Crystal	Symmetry	Functional	Remark	Result
Fr₂Na₃I₂Br₃	C2/m	PET-MAD-S 1.6 (machine-learned potential)	without LO-TO splitting	top zone-centre optical mode 169 1/cm
OsSbS	P21/c	r²SCAN	-	volume 18.7 A^3/atom
CaMg₅As₄	P3̄m1	r²SCAN	-	E_form -0.95 eV/atom
Nb₂Zn	I4/mmm	r²SCAN	-	average DOS within approximately ±0.2 eV of the Fermi level 0.808 states/eV per atom; average vF 3.014 10⁵ m/s; ħω_p (directional average) 3.937 eV; intraband plasma frequency ωp (E ∥ c) 4.794 eV; direction-averaged resistivity scaling figure of merit (ρ0λ) 12.60 10⁻¹⁶ Ω m²; ab-plane ρ × λ 17.40 10⁻¹⁶ Ω m²
KB₂AsO₆	R3̄	TASK	doubtful	effective mass of electrons 1.29 m_0
CaBi2S3O	Cm	SevenNet-l3i5 (machine-learned potential)	-	E_form -1.02 eV/atom
infinite-layer SrCuO₂	P4/mmm	AM05	-	bulk resistivity × MFP, c direction 2129 10⁻¹⁶ Ω m²
Ti₂MoAu	Ama2	PBEsol	-	volume 15.8 A^3/atom
MgInGa₄Se₈	F4̄3m	r²SCAN	-	E_form -0.65 eV/atom
Ti₂MoC	C2/m	PBEsol	-	volume 12.9 A^3/atom
NaScS₂	R3m	r²SCAN	-	effective mass of electrons 0.89 m_0
Hf₂TaMoS₄Se₄	C2/m	vdW-DF	not the ground state	net magnetic moment μ 0.19 Bohr magnetons per atom